Calculated properties

r2SCAN+rVV10 gives Li6PbZnF12 in R-3, rhombohedral a ΔEf of -2.80 eV/atom.
r²SCAN predicts that Ti5TaBi2 in P4/mmm, tetragonal has a max. atomic moment of 0.73 Bohr magnetons, a μ_0M_s of 0.00 T, a magnitude of the spin polarization at the Fermi level of 0.00 % and a ferromagnetic stabilization energy relative to the lowest competing magnetic order of -25 meV per magnetic atom.